Calculated properties

1. I₆In₂RbY in R3: evGW0@r2SCAN calculated Eg 4.54 eV
2. SrPdZnAs2 in I-4m2: LDA average DOS within approximately ±0.2 eV of the Fermi level 0.454 states/eV per atom
3. AuLaSiZn₂ in Imm2, uniaxial strain ε = +2.4% along [100]: r²SCAN longest Au–neighbour distance in the first coordination sphere 2.625 Å, mean transverse normal strain -0.675 %
4. PdTa in P4/nmm, uniaxial strain ε = -1% along [100]: r²SCAN average DOS within approximately ±0.2 eV of the Fermi level 0.507 states/eV per atom, average Fermi velocity 4.761 10⁵ m/s, E(ε) − E(0) 0.558 meV/atom, σ_uniaxial (tensile > 0) -1.069 GPa